Crystal & Symmetry & Method & Magnetic moment per atom [μ_B/atom] \\
\hline
rhombohedral Pb2SeS & R-3m & r2SCANh & 0.00 \\
monoclinic SrZrSi2O7 & P2_1/c & r2SCAN+rVV10 & 0.00 \\